{"formula": "Mg5Mn2Se3Te4", "sg": "R3m, rhombohedral", "xc": "r²SCAN", "net magnetic moment [μB/atom]": 0.7}
{"formula": "Ba2LaRuO6", "sg": "P-1, triclinic", "xc": "LDA", "net magnetic moment [μB/atom]": 0.3}
{"formula": "Cr4CoGaS8", "sg": "F-43m", "xc": "HSE06", "net magnetic moment [μB/atom]": 1.0}
{"formula": "CoNi2Zn", "sg": "P4/mmm, tetragonal", "xc": "MS1", "net magnetic moment [μB/atom]": 0.7}